Calculated properties

GAM gives RbNaMgCdBi2 (Pmm2) a polycrystalline shear modulus in the Voigt-Reuss-Hill approximation of 5.80 GPa, a VRH-averaged elastic modulus E of 15.30 GPa, a Voigt-Reuss-Hill Poisson ratio ν_VRH of 0.319, a vL (polycrystal) of 2.114 km s⁻¹, a transverse acoustic velocity vT in polycrystalline form of 1.091 km s⁻¹ and a Debye temperature ΘD from the average sound velocity of 108.5 K.
MACE-MPA-0 (machine-learned potential) predicts that CsAuO (I4/mmm) has a polycrystalline shear modulus in the Voigt-Reuss-Hill approximation of 8.39 GPa, a VRH-averaged elastic modulus E of 22.43 GPa, an elastic stiffness coefficient c11 of 33.69 GPa, an elastic stiffness coefficient c12 of 14.61 GPa, an elastic stiffness coefficient c13 of 16.54 GPa and an elastic stiffness coefficient c33 of 46.08 GPa.
EAM (force field) predicts that TaMo6 (R-3) has a polycrystalline shear modulus in the Voigt-Reuss-Hill approximation of 115.8 GPa, a VRH-averaged elastic modulus E of 302.0 GPa, an elastic stiffness coefficient c11 of 407.4 GPa, an elastic stiffness coefficient c12 of 176.8 GPa, an elastic stiffness coefficient c13 of 182.5 GPa and an elastic stiffness coefficient c33 of 408.9 GPa.
HSE06 hybrid DFT predicts that Na2MgCoF6 (R3) has a polycrystalline shear modulus in the Voigt-Reuss-Hill approximation of 35.40 GPa, a VRH-averaged elastic modulus E of 91.84 GPa, an elastic stiffness coefficient c11 of 131.6 GPa, an elastic stiffness coefficient c12 of 59.24 GPa, an elastic stiffness coefficient c13 of 52.37 GPa and an elastic stiffness coefficient c33 of 97.21 GPa.
PET-OMAD-S (machine-learned potential) predicts that Hf2Zr3Al (Amm2) has a polycrystalline shear modulus in the Voigt-Reuss-Hill approximation of 49.27 GPa, a VRH-averaged elastic modulus E of 126.7 GPa, a maximum zone-centre vibrational frequency of the computational cell of 257.4 cm⁻¹, a ΔE_mix vs. P-62m Hf5Al and P-62m Zr5Al of -6.179 meV/atom, a Voigt-Reuss-Hill Poisson ratio ν_VRH of 0.285 and a vL (polycrystal) of 4.350 km s⁻¹.
DFT (PBEsol) predicts that Ag2SnSeTe2 (Cmc21) has a polycrystalline shear modulus in the Voigt-Reuss-Hill approximation of 12.44 GPa, a VRH-averaged elastic modulus E of 34.29 GPa, a Voigt-Reuss-Hill Poisson ratio ν_VRH of 0.378, a vL (polycrystal) of 3.232 km s⁻¹, a transverse acoustic velocity vT in polycrystalline form of 1.432 km s⁻¹ and a Debye temperature ΘD from the average sound velocity of 154.0 K.
MACE-MPA-0 (machine-learned potential) gives Ti5FeN6 (C2/m) (remark: not the ground state) a polycrystalline shear modulus in the Voigt-Reuss-Hill approximation of 136.3 GPa, a VRH-averaged elastic modulus E of 331.6 GPa, a Voigt-Reuss-Hill Poisson ratio ν_VRH of 0.216, a vL (polycrystal) of 8.188 km s⁻¹, a transverse acoustic velocity vT in polycrystalline form of 4.927 km s⁻¹ and a Debye temperature ΘD from the average sound velocity of 770.2 K.
PET-MAD-S 1.6 (machine-learned potential) predicts that Sr6AsP2At3 (C2/m) has a polycrystalline shear modulus in the Voigt-Reuss-Hill approximation of 14.49 GPa, a VRH-averaged elastic modulus E of 36.62 GPa, a maximum zone-centre vibrational frequency of the computational cell of 235.8 cm⁻¹, a ΔE_mix vs. R-3m Sr2PAt and R-3m Sr2AsAt of 0.448 meV/atom, a Voigt-Reuss-Hill Poisson ratio ν_VRH of 0.264 and a vL (polycrystal) of 3.065 km s⁻¹.
MACE-MPA-0 (machine-learned potential) gives LaRuSbO6 (P312) a polycrystalline shear modulus in the Voigt-Reuss-Hill approximation of 44.95 GPa, a VRH-averaged elastic modulus E of 120.3 GPa, an elastic stiffness coefficient c11 of 201.0 GPa, an elastic stiffness coefficient c12 of 107.5 GPa, an elastic stiffness coefficient c13 of 92.26 GPa and an elastic stiffness coefficient c33 of 149.8 GPa.
PET-OMat-S (machine-learned potential) gives Mg2Ge2PSbAs2 (C2) a polycrystalline shear modulus in the Voigt-Reuss-Hill approximation of 23.96 GPa, a VRH-averaged elastic modulus E of 61.90 GPa, a maximum zone-centre vibrational frequency of the computational cell of 341.2 cm⁻¹, a ΔE_mix vs. C2 Mg2Ge2PAs3 and C2 Mg2Ge2PSb3 of 4.883 meV/atom, a Voigt-Reuss-Hill Poisson ratio ν_VRH of 0.292 and a vL (polycrystal) of 4.560 km s⁻¹.
PET-OMat-S (machine-learned potential) gives MgBeCd2Te4 (Cm) a polycrystalline shear modulus in the Voigt-Reuss-Hill approximation of 15.84 GPa, a VRH-averaged elastic modulus E of 41.73 GPa, a Voigt-Reuss-Hill Poisson ratio ν_VRH of 0.317, a vL (polycrystal) of 3.453 km s⁻¹, a transverse acoustic velocity vT in polycrystalline form of 1.786 km s⁻¹ and a Debye temperature ΘD from the average sound velocity of 187.2 K.
PET-MAD-S 1.6 (machine-learned potential) predicts that InGa5Sb3Bi3 (Pmm2) has a polycrystalline shear modulus in the Voigt-Reuss-Hill approximation of 24.47 GPa, a VRH-averaged elastic modulus E of 61.74 GPa, a maximum zone-centre vibrational frequency of the computational cell of 209.5 cm⁻¹, a Voigt-Reuss-Hill Poisson ratio ν_VRH of 0.261, a vL (polycrystal) of 3.442 km s⁻¹ and a transverse acoustic velocity vT in polycrystalline form of 1.957 km s⁻¹.
MACE-MPA-0 (machine-learned potential) predicts that V6BC3 (C2/m) has a polycrystalline shear modulus in the Voigt-Reuss-Hill approximation of 102.9 GPa, a VRH-averaged elastic modulus E of 275.9 GPa, a maximum zone-centre vibrational frequency of the computational cell of 610.0 cm⁻¹, a ΔE_mix vs. Cmcm V3C2 and Cmcm V3B2 of 32.70 meV/atom, a Voigt-Reuss-Hill Poisson ratio ν_VRH of 0.340 and a vL (polycrystal) of 8.507 km s⁻¹.
SevenNet-0+D3(BJ) (machine-learned potential) predicts that Mg4HfZrTi2O12 (R3) has a polycrystalline shear modulus in the Voigt-Reuss-Hill approximation of 74.00 GPa, a VRH-averaged elastic modulus E of 193.2 GPa, an elastic stiffness coefficient c11 of 278.7 GPa, an elastic stiffness coefficient c12 of 129.6 GPa, an elastic stiffness coefficient c13 of 106.3 GPa and an elastic stiffness coefficient c33 of 250.9 GPa.
PET-MAD-S 1.6 (machine-learned potential) gives Cu3Au5 (Amm2) a polycrystalline shear modulus in the Voigt-Reuss-Hill approximation of 23.86 GPa, a VRH-averaged elastic modulus E of 67.51 GPa, a maximum zone-centre vibrational frequency of the computational cell of 176.4 cm⁻¹, a mixing enthalpy (reference states: Cu and Au, both in space group P63/mmc) of -9.153 meV/atom, a Voigt-Reuss-Hill Poisson ratio ν_VRH of 0.414 and a vL (polycrystal) of 3.231 km s⁻¹.
MACE-MPA-0+D3(BJ) (machine-learned potential) predicts that VB2F8 (C2/m) (remark: doubtful: it relaxed to a cell whose proportions differ from the given one's by over 8%) has a polycrystalline shear modulus in the Voigt-Reuss-Hill approximation of 9.89 GPa, a VRH-averaged elastic modulus E of 26.16 GPa and a Voigt-Reuss-Hill Poisson ratio ν_VRH of 0.323.